{"compound": "LiZnGaAs2", "space_group": "P-4m2, No. 115", "method": "r²SCAN+rVV10", "calculated band-gap energy [eV]": 0.78}
{"compound": "A15 V3Ni", "system": "double counting: fixed, kelvin: 600", "method": "r²SCAN+DMFT at 600 K with a fixed double counting, paramagnetic", "E_g (DMFT, paramagnetic) [eV]": 0.0, "m*/m_DFT from DMFT": 1.30, "DMFT-calculated electronic heat capacity coefficient per f.u. [mJ/(mol K²)]": 15.7, "max. long-lived local moment m_z (DMFT, PM phase) [μ_B]": 0.24, "largest equal-time local moment ⟨m_z²⟩^(1/2) from dynamical mean-field theory (DMFT) [μ_B]": 1.86, "lab value": "V3Ni (A15, Pm-3n): band gap = 0 eV (a metal, no gap)"}
{"compound": "half-Heusler ZrPtSn", "system": "(331) surface", "method": "r²SCAN+rVV10", "remark": "may be polar", "E_surf [J/m2]": 2.18}
{"compound": "AgMnTeO6", "space_group": "C2, No. 5", "method": "r²SCAN+U", "enthalpy of formation [eV per atom]": -1.17}
{"compound": "RhBO3", "space_group": "R-3c, No. 167", "system": "(10-14) surface, slab: large", "method": "the study of adsorption in HSE06+D4 (starting from r²SCAN's structures)", "E_ads of NH3 (HSE06+D4) [eV]": -2.48}
{"compound": "AcCuAs2", "space_group": "P21/m", "system": "(112) surface", "method": "r²SCAN+rVV10", "E_surf [J/m2]": 1.00}
{"compound": "ZnGa2GeAs4", "space_group": "P-42c", "method": "r²SCAN+rVV10", "enthalpy of formation [eV per atom]": -0.32}
{"compound": "MgIn2GeN4", "space_group": "I-42m", "method": "HSE", "calculated smallest direct gap [eV]": 1.95, "calculated band gap with SOC [eV]": 1.94}
{"compound": "HfSnO4", "space_group": "P2/c, No. 13", "method": "r²SCAN+rVV10", "calculated density [g/cm3]": 8.34, "decomposition energy ΔE_d (compound minus competing phases) [meV atom⁻¹]": 33, "atomization energy per atom [eV per atom]": 6.47}
{"compound": "SrZrN2", "space_group": "R-3m, No. 166", "method": "HSE", "volume [Å3/atom]": 14.4}
{"compound": "Ba6Ti3O10(O2)2", "space_group": "C2/c, No. 15", "method": "r²SCAN+rVV10", "enthalpy of formation [eV per atom]": -3.08}
{"compound": "Y2RhIrW2O12", "space_group": "Pc, No. 7", "method": "r²SCAN", "volume [Å3/atom]": 11.8}
{"compound": "LaY3Hf2Ta2N10", "space_group": "P1, No. 1", "method": "r²SCAN", "enthalpy of formation [eV per atom]": -1.72}
{"compound": "Sc3ZnC", "space_group": "Pm-3m", "method": "r²SCAN", "maximum local moment m_max [μ_B]": 0.15, "μ_0M [T]": 0.11, "absolute value of the spin polarization at E_F [%]": 52, "energy change from FM to the most stable non-FM ordering [meV per magnetic atom]": 12}
{"compound": "TiFeIrAl", "space_group": "F-43m, No. 216", "system": "(110) surface, spin-restricted", "method": "r²SCAN", "work function φ [eV]": 4.60}
{"compound": "Sc17Co8Ga7", "space_group": "Fm-3m, No. 225", "method": "r²SCAN", "calculated band-gap energy [eV]": 0.00}
{"compound": "K2LiCrF6", "space_group": "Fm-3m, No. 225", "method": "r²SCAN+U", "rigidity modulus [GPa]": 31, "Young's modulus [GPa]": 79}
{"compound": "Mg8Te7S", "space_group": "P-43m", "method": "r²SCAN+rVV10", "volume [Å3/atom]": 31.8}
{"compound": "galena (PbS)", "space_group": "Fm-3m", "method": "vdW-DF3-opt2", "enthalpy of formation [eV per atom]": -0.60, "lab value": "formation enthalpy = -100.4 kJ/mol, or -0.5203 eV/atom (298 K)"}
{"compound": "CuPd(HCO3)(NO3)3", "space_group": "P21, No. 4", "system": "(11-1) surface", "method": "r²SCAN+U+rVV10", "remark": "perhaps lowered by a distortion", "E_surf [J/m2]": 0.37}
{"compound": "CuGeO3", "space_group": "C2/m", "method": "r²SCAN+U", "maximum local moment m_max [μ_B]": 0.74, "μ_0M [T]": 0.00, "energy change from FM to the most stable non-FM ordering [meV per magnetic atom]": -14}
{"compound": "La4O5Te", "space_group": "I-4", "method": "r²SCAN", "enthalpy of formation [eV per atom]": -3.41}
{"compound": "CuReO4", "space_group": "I41/a, No. 88", "system": "(112) surface", "method": "r²SCAN+U+rVV10", "E_surf [J/m2]": 0.30}
{"compound": "TiTaP2", "space_group": "R-3m", "system": "(0001) surface", "method": "r²SCAN", "E_surf [J/m2]": 0.64}
{"compound": "Cu2PdGeO4", "space_group": "C2/m", "method": "HSE", "calculated band-gap energy [eV]": 2.28}
{"compound": "Mg6TiSe8", "space_group": "Fm-3m, No. 225", "method": "r²SCAN+rVV10", "calculated density [g/cm3]": 4.30, "decomposition energy ΔE_d (compound minus competing phases) [meV atom⁻¹]": 28, "atomization energy per atom [eV per atom]": 3.91}
{"compound": "BaZr16C12O8", "space_group": "R-3m, No. 166", "method": "r²SCAN", "bulk modulus [GPa]": 121}
{"compound": "Y3In2", "space_group": "P4/mbm, No. 127", "method": "r²SCAN", "enthalpy of formation [eV per atom]": -0.54}
{"compound": "ThV53", "space_group": "Pm-3m, No. 221", "method": "GGA-PBEsol", "rigidity modulus [GPa]": 38, "Young's modulus [GPa]": 106}
{"compound": "RhVO4", "space_group": "Cmcm, No. 63", "system": "(221) surface", "method": "r²SCAN", "E_surf [J/m2]": 1.35}
{"compound": "Ca8MgCd3As4Te6", "space_group": "Pm, No. 6", "method": "HSE", "calculated band-gap energy [eV]": 1.74}
{"compound": "Ir2Mo3O12", "space_group": "P213, No. 198", "method": "r²SCAN+U", "volume [Å3/atom]": 17.5}